* (010)-oriented ZrCS surface (space group C2/m, no. 12), 3.6-Å-thick slab: GGA-PBE γ_surf 0.06 J/m^2
* VSe2, As substituting for Se in a sheet, 12.5% As: rSCAN near-Fermi-level density of states (DOS, window half-width ≈ 0.4 eV) 0.439 states/eV per atom, spin polarization near EF 45.81 %, total magnetization of the cell 3.923 μ_B, highest spin magnetic moment among all atomic sites 1.271 μ_B
* MoSn2Ti2Se10 (space group C2, no. 5), sheet, 2-layer: r²SCAN+rVV10 (remark: doubtful: the cells may differ in a second way, such as a distortion that only some of them made, so their differences needn't come from the stated change) cleaving energy 0.28 J/m^2
* Sb4Te5Se (space group Cm, no. 8): r²SCAN (remark: doubtful: the gap is so narrow that the bands may be crossed or inverted) computed lowest direct band-gap energy E_dir 0.086 eV